First-principles data

When a phosphorus-for-silicon substitution (site 1 of 7) in ordered Ge0.125Si0.875 in Pm (sublattice concentration 1/28) is calculated with AM05, the calculated energy gap between occupied and unoccupied states is 0.000 eV.
We ran HSE06 on an antimony-for-selenium substitution (site 1 of 3) in ordered SnS1.25Se0.75 in P1 (sublattice concentration 1/6) (remark: doubtful: the step to a band edge, which was taken from another method's bands, may not hold here) and found that its calculated energy gap between occupied and unoccupied states is 0.000 eV.
We ran HSEsol on a neutral germanium interstitial in ordered Sn0.125Ge0.875S0.125Se0.875 in Pm (32-site supercell) (remark: doubtful: the step to a band edge, which was taken from another method's bands, may not hold here) and found that its calculated energy gap between occupied and unoccupied states is 0.000 eV.
We ran PBEsol on a neutral gallium-on-antimony antisite defect (site 3 of 3) in ordered In0.8Ga0.2As0.4Sb0.6 in Cm (30-site supercell) and found that its calculated energy gap between occupied and unoccupied states is 0.000 eV.
We ran PBEsol on a neutral selenium-on-tin antisite defect (next to 5 S and 1 Se) in ordered ZrSnS2.5Se1.5 in Cm (24-site supercell) and found that its calculated energy gap between occupied and unoccupied states is 0.000 eV.
We ran PBE on Ga2In4PAs5 in P3m1 and found that its calculated energy gap between occupied and unoccupied states is 0.000 eV.
We ran PBEsol on a neutral oxygen interstitial defect in Na6SbBi in P-6m2 (24-site supercell) and found that its calculated energy gap between occupied and unoccupied states is 0.043 eV.
When a neutral O vacancy (site 1 of 3) in TiSi3O8 in Cmmm (24-atom cell) is calculated with HSE06, the calculated energy gap between occupied and unoccupied states is 2.021 eV.
When a neutral Au vacancy in K3AuGe4 in Pmmn (32-atom cell) is calculated with PBEsol, the calculated energy gap between occupied and unoccupied states is 0.000 eV.
We ran PBEsol on a gallium-for-silicon substitution (site 2 of 3) in ordered Ge0.7Si0.3 in Cm (sublattice concentration 1/9) and found that its calculated energy gap between occupied and unoccupied states is 0.000 eV.
When a copper-for-magnesium substitution in ilmenite-type magnesium metastannate in R-3 (sublattice concentration 1/8) is calculated with HSE06, the calculated energy gap between occupied and unoccupied states is 3.204 eV, the net μ_spin per cell is 1 μ_B and the largest local magnetic moment (spin contribution) is 0.806 μ_B.
When a bromine-for-selenium substitution in ordered WS1.5Se0.5 in P-3m1 (sublattice concentration 1/6) is calculated with LDA, the calculated energy gap between occupied and unoccupied states is 0.000 eV.
When Ga substituting for Mg in MgTe in I4/mmm (under +1.5% of biaxial strain in the (001) plane, 1 in 16) is calculated with PBE, the calculated energy gap between occupied and unoccupied states is 0.000 eV.
When the neutral molybdenum vacancy (site 3 of 3) in ordered W0.25Mo0.75S2 in Pmm2 (24-site supercell) is calculated with vdW-DF (remark: doubtful: the moment doesn't fit the electron count, so bands are partly filled on this k-mesh), the calculated energy gap between occupied and unoccupied states is 0.000 eV.
We ran PBEsol on a gallium-for-germanium substitution (site 1 of 2) in ordered Ge0.2Si0.8 in R3m (with 25% gallium) and found that its calculated energy gap between occupied and unoccupied states is 0.000 eV.
When a sheet of TiSSe is calculated with PBE, the calculated energy gap between occupied and unoccupied states is 0.000 eV.